DFT results

## F3KOTe (P21, No. 4), V_F^{0} (site 1 of 3), 24-atom cell
RS-DDH results
calculated ε(lowest unoccupied) − ε(highest occupied): 4.372 eV
net μ_spin per cell: 1 μB
highest spin magnetic moment among all atomic sites: 0.118 μB

## Fe3Ga2Nb (P-3m1, No. 164), (10-10) facet, 7.1 Å film
DFT-PBEsol results
average nearest-neighbor distance: 2.418 Å
separation of the film's two opposite outermost atomic planes: 5.996 Å
min. internuclear distance: 2.355 Å

## FeMn6Pt (P-6m2, No. 187)
DFT-r2SCAN results
calculated band-gap energy: 0.00 eV

## Ag2CuAl2 (Imm2)
DFT-PBEsol results
remark: without LO-TO splitting
ω_max(Γ): 314 cm⁻¹

## Cl6CsInPb (P312, No. 149), Sn_Pb, 1 in 6
DFT-PBEsol results
ΔE_sub: 0.43 eV

## titanium trisulfide (P21/m, No. 11), Mn_S (site 1 of 3), 1 in 24
DFT-HSE06 results
calculated ε(lowest unoccupied) − ε(highest occupied): 0.699 eV
net μ_spin per cell: 3 μB
highest spin magnetic moment among all atomic sites: 4.151 μB

## Cd3Se2Te (P31m, No. 157), Sb_Cd (next to 4 Se), 1 in 18
DFT-HSE06 results
calculated ε(lowest unoccupied) − ε(highest occupied): 0.740 eV
net μ_spin per cell: 1 μB
highest spin magnetic moment among all atomic sites: 0.512 μB

## As2FeRhSr (I-4m2, No. 119), (1 0 0) facet, 6.0 Å film
DFT-HSE06 results
remark: doubtful: it includes the strain energy of another functional's geometry
surface formation energy: 0.40 J/m^2